vdW-DF predicts that In₂Ga₃AlSbAs₅ (space group No. 8) (remark: doubtful: it includes the strain energy of another functional's geometry) has an energy of mixing from In2Ga3AlAs6 and In2Ga3AlSb6 in the Cm structure of 26.03 meV/atom.
vdW-DF gives In₂Ga₃AlSb₅As (space group No. 8) (remark: doubtful: it includes the strain energy of another functional's geometry) an energy of mixing from In2Ga3AlAs6 and In2Ga3AlSb6 in the Cm structure of 13.06 meV/atom.